With r2SCAN+rVV10 and r2SCAN, we obtain for ordered HfSe$_{0.5}$S$_{1.5}$ in #164 an electron polaron coupling constant α of 1.26, a polaron binding energy E$_{pol}$ (electron) of 40 meV, a conduction-band polaron mass of 0.65 m_0, a Fröhlich α (holes) of 1.74, a polaronic binding energy of a hole of 58 meV and a m* (hole polaron) of 1.3 m_0.
With HSE06+SOC, we obtain for p-type carriers in GeS$_{4}$Sr$_{2}$ in #11 a thermoelectric power (TEP) at 300 K with doping of 1e+18 per cubic centimetre of 541 uV/K, a thermoelectric power (TEP) at 300 K with doping of 1e+19 per cubic centimetre of 345 uV/K, a thermoelectric power (TEP) at 300 K with doping of 1e+20 per cubic centimetre of 168 uV/K and a thermoelectric power (TEP) at 300 K with doping of 1e+21 per cubic centimetre of 36 uV/K.
With r2SCAN+U, we obtain for Mg$_{4}$O$_{5}$V in #87 (300 K) a frequency at which the normalised accumulated lattice thermal conductivity for 100 nm crystallites reaches 50% of 200 cm^-1 and a frequency at which the normalised accumulated lattice thermal conductivity for 100 nm crystallites reaches 90% of 357 cm^-1.
With HSE06, we obtain for AgAu$_{2}$PS$_{4}$ in #23 an ε$_{inf}$ of 6.23, an optical refractive index of 2.50, a linear birefringence of 0.353, a R (below E$_{g}$) of 0.183 and a clamped-ion polarisability of 26.0 Å³ per formula unit.